DFT results

| formula | symmetry | case | method | remark | result |
|---|---|---|---|---|---|
| intermetallic Ba5Ga | P4/mmm | - | r2SCAN+SOC | - | DOS within ~0.2 eV of EF 1.406 states/eV per atom |
| calcium rhodium antimonide CaRhSb2 | R3m | (11-20) face, 4.3 Å thick | r2SCAN | - | DOS within ~0.2 eV of EF 0.851 states/eV per atom |
| Ta3Mo2Fe | P4/mmm | (110) surface, 6.7 Å film | r2SCAN | - | DOS within ~0.2 eV of EF 0.926 states/eV per atom; spin polarization ratio near the Fermi energy -5.43 % |
| Nb3Si2 | P4/mbm | - | OFR2 | - | DOS within ~0.2 eV of EF 0.639 states/eV per atom |
| zirconium molybdenum silicide ZrMoSi | Pnma | (0 0 1) face, 8.2 Å thick | HSE03 | - | DOS within ~0.2 eV of EF 0.586 states/eV per atom |
| Sc2CoAl3 | P63/mmc | (10-10) surface, 4.5 Å film | HSE06 | - | DOS within ~0.2 eV of EF 0.580 states/eV per atom |
| intermetallic CrCo2 | Cmcm | (0 0 1) face, 3.9 Å thick | PBEsol | doubtful | DOS within ~0.2 eV of EF 1.220 states/eV per atom; spin polarization ratio near the Fermi energy -12.32 %; largest atomic spin magnetic moment 1.012 μ_B |
| Sc3RhGaAl2Sn2 | - | (010) film, about 12 Å thick ({10-10} on the underlying hexagonal axes), with Hf for the outermost Sc | HSE06 | - | DOS within ~0.2 eV of EF 0.193 states/eV per atom |